Within r2SCAN+rVV10, Ca3Ga2Sb4 (#58) is found to have a mean Ca Bader volume of 15.1 Å^3, a mean Ga Bader volume of 20.4 Å^3 and a mean Sb Bader volume of 43.0 Å^3.
Within r2SCAN, Y7Ir3 (#186) is found to have a mean Y Bader volume of 20.7 Å^3 and a mean Ir Bader volume of 38.7 Å^3.